## In-Ga-O in the amorphous phase (In:Ga at. ratio 3:1), O atom (neighbours Ga at 1.88 Å (which has 5 O), In at 2.13 Å (4 O), In at 2.15 Å (7 O); 3.18 Å from the defect) at interstitial H (charge -1; as H on metal; nearest metals In at 1.8 Å, In at 2.0 Å, Ga at 3.3 Å, Ga at 3.4 Å and Ga at 3.5 Å)
HSE06 ΔSCF on r2SCAN geometries results
remark: not checked against measurements; a learned potential made the glass; usually not the lowest form at this charge; includes a lasting rearrangement of the glass; without the cell's charged background, about 0.2 eV higher per unit of positive charge
O 1s binding energy relative to the average for oxygen in the defect-free film: -0.52 eV

## copper (Cu) (Fm-3m), constant hydrostatic P = −2 GPa, tension ∥ [100], other σ_ij relaxed, σ and ε referenced to the state under P alone
DFT (r2SCAN) results
remark: past the first instability in r2SCAN
strain enthalpy at 25.6% tensile strain: 211.6 meV atom⁻¹
strain enthalpy at 26.2% tensile strain: 221.1 meV atom⁻¹
strain enthalpy at 27.5% tensile strain: 240.2 meV atom⁻¹
strain enthalpy at 30% tensile strain: 279.5 meV atom⁻¹
strain enthalpy at 32.5% tensile strain: 319.8 meV atom⁻¹
strain enthalpy at 35% tensile strain: 360.5 meV atom⁻¹

## gas-phase reaction VMeCl3 → VCl3 + Me
ωB97M-V//PBE0-D3(BJ) results
remark: unsure, as CCSD(T) disagrees
bond dissociation enthalpy (BDE) at 298 K: 162.9 kJ/mol
Gibbs free energy of reaction at 298 K and 1 bar: 118 kJ/mol
Gibbs free energy of reaction at 500 K and 1 bar: 87 kJ/mol
Gibbs free energy of reaction at 700 K and 1 bar: 57 kJ/mol

## monoclinic zirconia (P2₁/c), Te at the O position, O site in a shell of 3 Zr, mean radius 2.09 Å, charge states +8 and +7 with net moments of 0 μB and 1 μB respectively
r2SCAN + one-dimensional multiphonon theory with HSE06 coupling results
remark: it has rearranged away from the named sites; one charge is never the lowest (negative U); an unsure charge correction; one vibration describes it poorly; other routes probably dominate; such values missed their lab check badly, and real capture can be far faster
direct non-radiative multiphonon capture cross-section for electrons at room temperature, defect initially in charge state +8: 3.5e-18 cm²

## W_5 on unpassivated Si(100) p(2×2) (buckled-dimer reconstruction)
r2SCAN+rVV10 results
remark: this method missed its lab check; reactions weren't searched for, so a lower one may exist
energy of a surface-bond-breaking form relative to the ground-state intact form: -1.40 eV

## (0001) surface of β-Si₃N₄ with NH₂ and NH coverages of 6.0 and 6.0 nm⁻², C atom (in C5HF6O2, which has no bond to the surface; bonded to H and 2 C) of reacted hexafluoroacetylacetone (enol) (split into C5HF6O2 (with no bond to the surface) and H (on N)), coverage 0.67 × 10¹⁴ cm⁻²
PBEsol ΔSCF on r2SCAN+rVV10 geometries results
remark: not checked against measurements; other products may be lower
C 1s binding energy shift vs. C bound to H and 2 C in gaseous hexafluoroacetylacetone: -3.52 eV

## NO adsorbed on the (110) facet of Mo₅Si₃ with Si as the terminating layer
optB88-vdW//rev-vdW-DF2 results
remark: the same calculation in rev-vdW-DF2 missed its lab check on binding energies
harmonic-oscillator adsorption free energy at 10 Pa, 200 °C: -1.55 eV
harmonic-oscillator adsorption free energy at 10 Pa, 300 °C: -1.29 eV
harmonic-oscillator adsorption free energy at 10 Pa, 400 °C: -1.03 eV

## SiMe2Cl2 adsorbed on bare Ru(0001), coverage 0.99 per nm², reacted: split into SiC2H6Cl (on Ru) and Cl (on Ru), 1 Si-Cl bond opened
rev-vdW-DF2 results
remark: the same calculation in r2SCAN+rVV10 missed its lab check; other products may be lower
adsorption energy with surface reaction, referenced to the gas-phase molecule (exothermic negative): -2.43 eV